ferroelectric orthorhombic HfO₂, In incorporated on the Hf sublattice (In_Hf), charge 0, spin 1/2, about C1 symmetry, nucleus: O with 3 Hf at 2.10 to 2.22 Å and 1 O at 2.32 Å, 2.32 Å from the atom with the most spin by r²SCAN on HSE06 geometries (remark: a lower, rearranged state exists; the electron may be partly the host's own; in a test radical the isotropic part was over 25% off the all-electron value) -> isotropic ¹⁷O hyperfine coupling a -66.3 MHz, axial ¹⁷O hyperfine coupling b (A∥ = a + 2b) -62.8 MHz